formula	symmetry	method	result
AgPu(SO4)2	C2/m	r2SCAN+U	magnetisation 0.34 T
Ca2MgPt3	R-3m	r2SCAN	elastic constant (C11) 194 GPa; elastic constant (C12) 73.0 GPa; elastic constant (C13) 66.2 GPa; elastic constant (C33) 174 GPa; elastic constant (C44) 30.9 GPa; elastic constant (C14) 7.0 GPa
CaMgAg4Al2	R-3m	r2SCAN	colour CIELAB (L*) 86; colour CIELAB (a*) 2; colour CIELAB (b*) 13; colour CIELAB (C*) 13
BaPd2Al3	Cmcm	r2SCAN	elastic constant (C44) 54.8 GPa; elastic constant (C55) 42.1 GPa; elastic constant (C66) 40.9 GPa
BaSi6N8	Imm2	r2SCAN	r2SCAN gap without the coupling 3.78 eV
CuInZrTe2Se	Cmcm	r2SCAN+rVV10	formation energy -0.74 eV/atom
ScGa(BO3)2	R-3	r2SCAN	bulk modulus 194 GPa
MoO2	Fm-3m	r2SCAN+U	magnetic moment 0.67 μB/atom